DFT results

Within r2SCAN meta-GGA, Nb2Mo4IrAl (space group Pm) is found to have a lattice constant a of 5.006 Å, a lattice constant b of 5.018 Å and a lattice constant c of 5.052 Å. Substitutional Si on the P site in monoclinic FePS (space group P2₁/c) (25% Si) was studied in OFR2 (remark: doubtful: the moment doesn't fit the electron count, so bands are partly filled on this k-mesh), where its calculated gap between filled and empty levels equals 0.000 eV.